Within HSE03, Be replacing Sn in MnSn₂ (No. 140) (1/16 substitution) is found to have a DOS near E_F (about ±0.4 eV) of 0.432 states/eV per atom, a near-E_F spin polarization of -15.95 %, a total magnetic moment per cell of 31.43 Bohr magnetons and a largest single-site spin moment (m_max) of 4.237 Bohr magnetons.